{"formula": "NH4FeMo2O8", "sg": "Pnma", "xc": "r²SCAN+U", "n(Mo 4d) per atom summed over filled states": 3.4, "DOS-weighted average of E − E_VBM over occupied Mo 4d states [eV]": -3.65, "n(O 2p) per atom summed over filled states": 4.8, "DOS-weighted average of E − E_VBM over occupied O 2p states [eV]": -2.10}
{"formula": "Ti2Nb3Si4", "sg": "P21/c, No. 14", "xc": "r²SCAN", "n(Ti 3d) per atom summed over filled states": 2.9, "centre of gravity of the occupied Ti 3d states with respect to the Fermi energy [eV]": -2.09, "n(Nb 4d) per atom summed over filled states": 4.5, "centre of gravity of the occupied Nb 4d states with respect to the Fermi energy [eV]": -2.93, "n(Si 3p) per atom summed over filled states": 2.9, "centre of gravity of the occupied Si 3p states with respect to the Fermi energy [eV]": -3.83}
{"formula": "ScRh6In5", "sg": "Cmmm, No. 65", "xc": "r²SCAN", "n(Sc 3d) per atom summed over filled states": 1.7, "centre of gravity of the occupied Sc 3d states with respect to the Fermi energy [eV]": -2.84, "n(Rh 4d) per atom summed over filled states": 8.5, "centre of gravity of the occupied Rh 4d states with respect to the Fermi energy [eV]": -2.61, "n(In 5s) per atom summed over filled states": 1.0, "centre of gravity of the occupied In 5s states with respect to the Fermi energy [eV]": -6.96}
{"formula": "La3RuCu", "sg": "P-1, No. 2", "xc": "r²SCAN", "n(Cu 3d) per atom summed over filled states": 9.7, "centre of gravity of the occupied Cu 3d states with respect to the Fermi energy [eV]": -3.21}
{"formula": "YTiAs", "sg": "P4/nmm, No. 129", "xc": "r²SCAN", "n(Y 4d) per atom summed over filled states": 2.2, "centre of gravity of the occupied Y 4d states with respect to the Fermi energy [eV]": -2.28, "n(Ti 3d) per atom summed over filled states": 3.0, "centre of gravity of the occupied Ti 3d states with respect to the Fermi energy [eV]": -1.33, "n(As 4s) per atom summed over filled states": 1.5, "centre of gravity of the occupied As 4s states with respect to the Fermi energy [eV]": -11.69}
{"formula": "C7H4N2O2S2", "sg": "P21/c, No. 14", "xc": "r²SCAN+rVV10", "n(N 2p) per atom summed over filled states": 2.7, "DOS-weighted average of E − E_VBM over occupied N 2p states [eV]": -7.21, "n(S 3p) per atom summed over filled states": 4.0, "DOS-weighted average of E − E_VBM over occupied S 3p states [eV]": -2.38}
{"formula": "Sc4Ir3Al", "sg": "P4/mmm, No. 123", "xc": "r²SCAN", "n(Sc 3d) per atom summed over filled states": 1.9, "centre of gravity of the occupied Sc 3d states with respect to the Fermi energy [eV]": -2.70, "n(Ir 5d) per atom summed over filled states": 8.0, "centre of gravity of the occupied Ir 5d states with respect to the Fermi energy [eV]": -3.10, "n(Al 3p) per atom summed over filled states": 2.6, "centre of gravity of the occupied Al 3p states with respect to the Fermi energy [eV]": -2.70}
{"formula": "V4Mo", "sg": "R-3m, No. 166", "xc": "r²SCAN", "n(V 3d) per atom summed over filled states": 3.9, "centre of gravity of the occupied V 3d states with respect to the Fermi energy [eV]": -1.45, "n(Mo 4d) per atom summed over filled states": 5.5, "centre of gravity of the occupied Mo 4d states with respect to the Fermi energy [eV]": -2.19}
{"formula": "Y4CuC2S", "sg": "P-6m2, No. 187", "xc": "r²SCAN", "n(Y 4d) per atom summed over filled states": 1.9, "n(Cu 3d) per atom summed over filled states": 9.8, "centre of gravity of the occupied Cu 3d states with respect to the Fermi energy [eV]": -3.23, "n(C 2p) per atom summed over filled states": 3.4, "centre of gravity of the occupied C 2p states with respect to the Fermi energy [eV]": -1.70, "n(S 3p) per atom summed over filled states": 4.7}
{"formula": "CaPt2Bi2", "sg": "P21/m", "xc": "r²SCAN+rVV10", "n(Pt 5d) per atom summed over filled states": 9.2, "centre of gravity of the occupied Pt 5d states with respect to the Fermi energy [eV]": -3.33, "n(Bi 6s) per atom summed over filled states": 1.8, "centre of gravity of the occupied Bi 6s states with respect to the Fermi energy [eV]": -11.35, "n(Bi 6p) per atom summed over filled states": 3.4, "centre of gravity of the occupied Bi 6p states with respect to the Fermi energy [eV]": -3.57}
{"formula": "La2Pd2Se", "sg": "R-3m, No. 166", "xc": "r²SCAN+rVV10", "n(Se 4p) per atom summed over filled states": 4.6, "centre of gravity of the occupied Se 4p states with respect to the Fermi energy [eV]": -3.77}
{"formula": "CsMgPS4", "sg": "P21/m, No. 11", "xc": "r²SCAN+rVV10", "n(Cs 5p) per atom summed over filled states": 6.0, "DOS-weighted average of E − E_VBM over occupied Cs 5p states [eV]": -7.75, "n(P 3p) per atom summed over filled states": 2.8, "n(S 3p) per atom summed over filled states": 4.8, "DOS-weighted average of E − E_VBM over occupied S 3p states [eV]": -2.18}